First-principles data

According to DFT (r2SCAN), Tm$_{3}$PbC(210) surface (Pm-3m, cubic) has a surface formation energy of 1.43 J/m2.